First-principles data

crystal; space group; theory; ρ_calc [g/cm³]; signed distance to the hull of all other phases (positive above) [meV/atom]; cohesive energy per atom [eV/atom]; measured
PbF2; P6_3/mmc, hexagonal; r²SCAN+rVV10; 9.31; 96; 4.09; PbF2 (phase not stated): density = 8.24 g/cm³ (293 K, one of two values), cohesive energy = 3.51 eV per atom (heats of formation)